First-principles data

DFT (PBEsol) gives a $\mathrm{Fe_{Co}}$ center in monoclinic Ni$_{3}$CoSi$_{4}$ (space group Pm) (+2% biaxial strain in the (100) plane (indexed on the ordered cell), 1 in 4) an energy of substitution of 0.30 eV.
DFT (PBEsol) predicts that a $\mathrm{Pb_{Li}}$ center (site 2 of 2) in rhombohedral CdLi$_{2}$SiGe$_{2}$ (space group R3m) (substituted fraction x = 1/8) has an energy of substitution of 1.89 eV.
DFT (LDA) predicts that a $\mathrm{Sr_{Sc}}$ center (site 1 of 2) in monoclinic AlInSc$_{2}$N$_{4}$ (space group P2/m) (-0.5% biaxial strain in the (001) plane (indexed on the ordered cell), 1 in 8) has an energy of substitution of 5.81 eV.
rev-vdW-DF2 gives a $\mathrm{Se_{S}}$ center (next to 2 Cd, 1 Co and 1 Sb) in monoclinic CdCoSb$_{2}$S$_{2}$ (space group Pm) (substituted fraction x = 1/8) (remark: doubtful: it includes the strain energy of another functional's geometry) an energy of substitution of 0.41 eV.
PET-OMat-S (machine-learned potential) gives a $\mathrm{Ga_{In}}$ center in hexagonal InMo$_{3}$Se$_{3}$ (space group P6$_{3}$/m) (substituted fraction x = 1/4) an energy of substitution of 0.37 eV.
RPBE predicts that Ru substituting for Ir in Mn2IrCoGe2 (space group P-6m2) (1 in 6) (remark: doubtful: it includes the strain energy of another functional's geometry) has an energy of substitution of 0.28 eV.
DFT (LDA) predicts that a $\mathrm{Sb_{Mo}}$ center in hexagonal ordered W$_{0.5}$Mo$_{0.5}$Se$_{2}$ (space group P-6m2) (1-in-4 doping, with -1.6% equibiaxial strain parallel to (0001)) (remark: doubtful: it includes the strain energy of another functional's geometry) has an energy of substitution of 5.26 eV.
DFT (PBE) predicts that a $\mathrm{Re_{Mo}}$ center in orthorhombic ordered W$_{0.5}$Mo$_{0.5}$S$_{2}$ (space group Pmma) (substituted fraction x = 1/4) (remark: doubtful: it includes the strain energy of another functional's geometry) has an energy of substitution of 1.91 eV.
PET-OMat-S+D3(BJ) (machine-learned potential) gives a $\mathrm{I_{Se}}$ center (site 3 of 6) in trigonal Sn$_{3}$HfS$_{2}$Se$_{6}$ (space group P3m1) (substituted fraction x = 1/18) an energy of substitution of 0.04 eV.
MACE-MPA-0 (machine-learned potential) gives Br substituting for Se (next to 2 Ge and 1 Sn) in SnGe3SSe3 (space group Pm) (1 in 12) (remark: doubtful: it includes the strain energy of another functional's geometry) an energy of substitution of -0.16 eV.
DFT (r2SCAN) predicts that a $\mathrm{Cd_{In}}$ center (site 2 of 4) in triclinic In$_{7}$As$_{4}$Sb$_{3}$ (space group P1) (substituted fraction x = 1/14) has an energy of substitution of 0.73 eV.
PET-OMat-S (machine-learned potential) gives Ga substituting for Si (next to 1 Hf, 2 Si, 4 Ti and 2 Zr) in HfZrTi2Si4 (space group P-1) (1 in 16) an energy of substitution of 0.46 eV.
WC predicts that a $\mathrm{Cd_{Au}}$ center (next to 4 Ag and 8 Cu) in tetragonal Cu$_{3}$Ag$_{3}$Au$_{2}$ (space group P4mm) (substituted fraction x = 1/8) (remark: doubtful: it includes the strain energy of another functional's geometry) has an energy of substitution of 0.11 eV.
PBE+D3(BJ) gives a $\mathrm{P_{S}}$ center (site 1 of 4) in trigonal Zn$_{3}$Cd$_{3}$S$_{4}$Se$_{2}$ (space group P3m1) (substituted fraction x = 1/12) (remark: doubtful: it includes the strain energy of another functional's geometry) an energy of substitution of 2.54 eV.
DFT (r2SCAN) predicts that a $\mathrm{Al_{Si}}$ center (site 5 of 9) in monoclinic ordered Ge$_{0.4375}$Si$_{0.5625}$ (space group Pm) (substituted fraction x = 1/18) (remark: doubtful: it includes the strain energy of another functional's geometry) has an energy of substitution of 0.63 eV.
PET-OMat-S (machine-learned potential) predicts that a $\mathrm{Sn_{Sc}}$ center (site 3 of 4) in monoclinic InSc$_{4}$YN$_{6}$ (space group Cm) (substituted fraction x = 1/8) has an energy of substitution of 5.15 eV.
DFT (LDA) gives a $\mathrm{P_{N}}$ center in hexagonal AlZr$_{2}$N (space group P6$_{3}$/mmc) (substituted fraction x = 1/8) (remark: doubtful: it includes the strain energy of another functional's geometry) an energy of substitution of 3.24 eV.
DFT (PBE) gives P substituting for Te (site 2 of 2) in CsRbIn2Te4 (space group C2) (1 in 16) (remark: doubtful: it includes the strain energy of another functional's geometry) an energy of substitution of 1.92 eV.
DFT (LDA) predicts that a $\mathrm{Sn_{Al}}$ center in rhombohedral AlCu$_{6}$Ir (space group R-3m) (substituted fraction x = 1/4) has an energy of substitution of 1.01 eV.
PBE+D3(BJ) gives I substituting for Te (site 8 of 8) in W3MoTe8 (space group Pm) (1 in 16) an energy of substitution of -0.13 eV.
DFT (PBEsol) gives a $\mathrm{N_{O}}$ center (4-fold site) in tetragonal Nb$_{4}$KO$_{5}$F (space group P4/mmm) (substituted fraction x = 1/15) an energy of substitution of 2.30 eV.
PET-OMat-S+D3(BJ) (machine-learned potential) gives a $\mathrm{Br_{S}}$ center (site 1 of 2) in monoclinic WSeS (space group C2/m) (substituted fraction x = 1/8) an energy of substitution of 1.38 eV.
PBE+D3(BJ) gives a $\mathrm{Cl_{S}}$ center (site 1 of 4) in orthorhombic ordered Ta$_{0.75}$Nb$_{0.25}$S$_{2}$ (space group Pmm2) (substituted fraction x = 1/16) an energy of substitution of -0.61 eV.
DFT (LDA) predicts that a $\mathrm{Al_{Sn}}$ center (next to 6 S) in trigonal Sn$_{3}$S$_{4}$Se$_{2}$ (space group P-3m1) (substituted fraction x = 1/12) (remark: doubtful: it includes the strain energy of another functional's geometry) has an energy of substitution of -0.75 eV.